DFT results

## sillimanite (Al₂SiO₅)
DFT (PBEsol) results
m_e*: 0.41 mₑ

## InBa2NbO6 (P4/mmm)
PBE0 results
calculated energy band gap: 2.1 eV